When AlF₃/RuAl(110) with mixed Al/Ru termination is calculated with detailed balance with unit sticking on rev-vdW-DF2 (remark: this method missed its lab check on binding energies), the common logarithm of the desorption rate coefficient k_des in s⁻¹ at 200 °C is -0.6, the common logarithm of the desorption rate coefficient k_des in s⁻¹ at 300 °C is 2.3 and the common logarithm of the desorption rate coefficient k_des in s⁻¹ at 400 °C is 4.3. When AlClI2 adsorbed on Al/Cu-terminated η2-CuAl(001) (axes b < c < a) is calculated with detailed balance with unit sticking on optB88-vdW//rev-vdW-DF2 (remark: the same calculation in rev-vdW-DF2 missed its lab check on binding energies), the common logarithm of the desorption rate coefficient k_des in s⁻¹ at 200 °C is -8.8, the common logarithm of the desorption rate coefficient k_des in s⁻¹ at 300 °C is -4.3 and the common logarithm of the desorption rate coefficient k_des in s⁻¹ at 400 °C is -1.2. We ran detailed balance with unit sticking on r²SCAN+rVV10//rev-vdW-DF2 on Ti(CH3)2Cp2 adsorbed on Si/Ti-terminated Ti5Si3(0001) (remark: the same calculation in rev-vdW-DF2 missed its lab check on binding energies; run without spin, with rev-vdW-DF2's change with spin added; the program warned about an electronic state) and found that its common logarithm of the desorption rate coefficient k_des in s⁻¹ at 200 °C is -2.3, its common logarithm of the desorption rate coefficient k_des in s⁻¹ at 300 °C is 1.3 and its common logarithm of the desorption rate coefficient k_des in s⁻¹ at 400 °C is 3.7. When AlH₂(CH₃) adsorbate on Ni₂Al₃(10-11), Al-terminated is calculated with detailed balance with unit sticking on optB88-vdW//rev-vdW-DF2 (remark: the same calculation in rev-vdW-DF2 missed its lab check on binding energies), the common logarithm of the desorption rate coefficient k_des in s⁻¹ at 200 °C is -6.5, the common logarithm of the desorption rate coefficient k_des in s⁻¹ at 300 °C is -2.5 and the common logarithm of the desorption rate coefficient k_des in s⁻¹ at 400 °C is 0.3. When SiH3N(C(CH3)(NCH(CH3)2))(CH(CH3)2) adsorbed on Ni/Si-terminated NiSi(010) (axes b < a < c) is calculated with detailed balance with unit sticking on rev-vdW-DF2 (remark: this method missed its lab check on binding energies; a lower, chelated state may have been missed), the common logarithm of the desorption rate coefficient k_des in s⁻¹ at 200 °C is -3.4, the common logarithm of the desorption rate coefficient k_des in s⁻¹ at 300 °C is 0.9 and the common logarithm of the desorption rate coefficient k_des in s⁻¹ at 400 °C is 3.8. When CH₂CCH₂ adsorbate on NiAl(100), Al-terminated is calculated with detailed balance with unit sticking on rev-vdW-DF2 (remark: this method missed its lab check on binding energies), the common logarithm of the desorption rate coefficient k_des in s⁻¹ at 200 °C is -11.8, the common logarithm of the desorption rate coefficient k_des in s⁻¹ at 300 °C is -6.7 and the common logarithm of the desorption rate coefficient k_des in s⁻¹ at 400 °C is -3.1. We ran detailed balance with unit sticking on optB88-vdW//rev-vdW-DF2 on CH3C(CH2)NH2 adsorbed on Al/Cu-terminated θ-CuAl2(101) (remark: the same calculation in rev-vdW-DF2 missed its lab check on binding energies) and found that its common logarithm of the desorption rate coefficient k_des in s⁻¹ at 200 °C is 7.0, its common logarithm of the desorption rate coefficient k_des in s⁻¹ at 300 °C is 8.7 and its common logarithm of the desorption rate coefficient k_des in s⁻¹ at 400 °C is 9.8. We ran detailed balance with unit sticking on optB88-vdW//rev-vdW-DF2 on AlI adsorbed on Al-terminated D023-ZrAl3(110) (remark: the same calculation in rev-vdW-DF2 missed its lab check on binding energies) and found that its common logarithm of the desorption rate coefficient k_des in s⁻¹ at 200 °C is -3.8, its common logarithm of the desorption rate coefficient k_des in s⁻¹ at 300 °C is -0.4 and its common logarithm of the desorption rate coefficient k_des in s⁻¹ at 400 °C is 2.0. When CH₃OH on the Si/Ti-terminated C54 TiSi₂(131) surface (a < b < c setting) is calculated with detailed balance with unit sticking on RPBE//rev-vdW-DF2 (remark: the same calculation in rev-vdW-DF2 missed its lab check on binding energies), the common logarithm of the desorption rate coefficient k_des in s⁻¹ at 200 °C is 8.6, the common logarithm of the desorption rate coefficient k_des in s⁻¹ at 300 °C is 9.8 and the common logarithm of the desorption rate coefficient k_des in s⁻¹ at 400 °C is 10.6.